Calculated properties

| formula | space group | case | theory | result |
|---|---|---|---|---|
| Ca1 Co1 La2 O6 | R-3 | zirconium at the lanthanum position, 1 in 8 | hybrid DFT (HSE06) | net magnetic moment of the simulation cell (spin only) 3 μB; maximum local spin moment 1.007 μB |
| Cu2 Mg1 S1 Sn1 Te3 | Cm | - | hybrid DFT (HSE06) | atomic volume 28 Å³/atom |